Simulation summary

| Compound | Symmetry | Case | Functional | Remark | Result |
|---|---|---|---|---|---|
| Pb<sub>2</sub>MgWO<sub>6</sub>(110) slab | Fm-3m, cubic | 2 O termination above Pb<sub>2</sub>MgWO<sub>2</sub>, from the bulk band edges | HSE06 hybrid DFT | - | ionization potential 7.06 eV |
| Chevrel-phase TlMo<sub>6</sub>S<sub>8</sub>(01-12) slab | - | a half layer of S termination above Mo | r2SCAN meta-GGA | - | surface energy σ 0.42 J m⁻² |
| Sr<sub>3</sub>Cu<sub>2</sub>Sc<sub>2</sub>O<sub>5</sub>S<sub>2</sub>(101) slab | I4/mmm, tetragonal | ScO termination above O, from the bulk band edges | HSE06 hybrid DFT | - | CBM depth below vacuum 1.42 eV |
| LaCrTeO<sub>6</sub> | P-31c, trigonal | neutral Te vacancy, in the tellurium-rich limit | r2SCAN+U | - | E<sub>f</sub> 7.20 eV |
| hexagonal La<sub>2</sub>O<sub>3</sub> | - | complex of La-site Sr and a La vacancy | HSE06 hybrid DFT | Sr_La–v_La(+1) can rearrange into a lower defect; the host may rearrange around Sr_La–v_La(+1); a lower state of Sr_La–v_La(+1) may be missing; the host may rearrange around Sr_La(+1); the host may rearrange around v_La(0) | binding energy of the complex for Fermi level at the host's own trapped hole's level (positive means attraction) 1.52 eV |
| α-quartz SiO2 | P3221 | B on Si's site next to C on Si's site | HSE06 hybrid DFT | some electrons of C_Si(-2) may be the host's own; the host may rearrange around C_Si(-2) | binding energy of the complex for n-type limit, E<sub>F</sub> = E<sub>c</sub> (positive means attraction) -0.49 eV |
| LaPdIn<sub>2</sub> | Cmcm, orthorhombic | neutral In vacancy, in the indium-rich limit | r2SCAN meta-GGA | - | E<sub>f</sub> 1.47 eV |
| bixbyite In<sub>2</sub>O<sub>3</sub> | Ia-3, cubic | complex of O-site C and In-site Zr | HSE06 hybrid DFT | C_O–Zr_In(+7) may not be converged; the host may rearrange around C_O–Zr_In(+5); C_O–Zr_In(+5) may not be converged | transition level ε(7+/5+) measured from the VBM 1.05 eV; transition level ε(7+/5+) measured down from the CBM 1.55 eV |
| CdGaSbSe | R3m | Sb vacancy | r2SCAN+rVV10 with HSE06 band edges | further charges may be stable | transition level ε(+/-) measured from the VBM 0.31 eV; transition level ε(+/-) measured down from the CBM 0.66 eV; transition level ε(-/3-) measured from the VBM 0.74 eV; transition level ε(-/3-) measured down from the CBM 0.23 eV |
| LiBeN | P2<sub>1</sub>/c, monoclinic | N-site C | r2SCAN with HSE06 band edges | - | E<sub>ZPL</sub> (hole capture, initial charge -1) 2.07 eV; Franck–Condon relaxation energy on hole trapping by the -1 charge state 0.66 eV; average phonon energy for hole capture in charge state -1 91 meV; lower bound on the Huang–Rhys factor S for hole capture in charge state -1 7.3; classical energy barrier for hole capture by multiphonon emission at charge -1 0.75 eV; photoluminescence peak energy for radiative recombination of a valence-band hole with the defect in charge state -1 1.41 eV |
| kiddcreekite Cu<sub>6</sub>SnWS<sub>8</sub> | - | W vacancy | HSE06 hybrid DFT | - | transition level ε(0/-) measured from the VBM 0.31 eV; transition level ε(0/-) measured down from the CBM 1.29 eV; transition level ε(-/2-) measured from the VBM 1.40 eV; transition level ε(-/2-) measured down from the CBM 0.20 eV |
| NbPdSi | Pnma | neutral Pd vacancy, Pd-rich | r2SCAN meta-GGA | - | E<sub>f</sub> 2.00 eV |